First-principles data

At the PBEsol level, monoclinic TiGeN<sub>2</sub>O (Cc, No. 9) shows a mean Ti–neighbor distance (4 nearest neighbors) of 1.883 angstrom and a mean Ge–neighbor distance (4 nearest neighbors) of 1.832 angstrom.